At the SevenNet-l3i5 (machine-learned potential) level, a zinc atom occupying a gallium lattice site in a sheet of ordered Al₀.₅Ga₀.₅Cl₃ (1 in 4) shows an energy of substitution of 0.8 eV.
At the SevenNet-0 (machine-learned potential) level, orthorhombic In₃PSb₂ (Imm2) shows a Hill shear modulus of 12.45 GPa, a Young's modulus E in the Hill approximation of 33.80 GPa, a Poisson's ratio from the Hill-averaged bulk and shear moduli of 0.357, a calculated Vickers hardness (empirical relation) of 1.880 GPa, a polycrystalline longitudinal sound velocity of 3.286 km/s and a transverse sound velocity vt of the polycrystalline aggregate of 1.549 km/s.
At the PBEsol level, orthorhombic B₄N₃As (Pmm2) shows a near-Fermi-level density of states (DOS, window half-width ≈ 0.4 eV) of 0.043 states/eV per atom.
According to rev-vdW-DF2, the orthorhombic ordered PtSi₀.₅Ge₀.₅ (010) surface (Pmc2₁) (12.2 Å film) has a vacuum work function of 4.7 eV.
At the PBE level, a neutral lead vacancy (next to 5 S and 1 Se) in tetragonal Pb₃S₂Se (I4/mmm) (30-atom cell) shows an average outward breathing displacement of the defect's nearest neighbours of 0.131 Å and a largest displacement magnitude among host-lattice atoms of 0.172 Å.
According to PBE, hexagonal YLa₃ (P6₃/mmc) has a lattice parameter along the a axis of 7.505 Å, a c-axis length of 5.998 Å, a theoretical density of 5.739 g cm⁻³, a mean nearest-neighbor separation of 3.689 Å and a min. internuclear distance of 3.689 Å.
At the PBEsol level, a (001)-oriented film of Ag₂Li (about 14 Å thick ({0001} on the underlying hexagonal axes), with Au for the outermost Ag) shows a mean nearest-neighbor separation of 2.774 Å, a z_max − z_min of the atomic positions of 11.96 Å and a distance from a substituted site to the nearest host atom in the film of 2.807 Å.
According to PET-OMat-S (machine-learned potential), the orthorhombic CoFe₂ (001) surface (Fmmm) (6.0 Å film) has a specific surface energy of 2.5 J/m^2.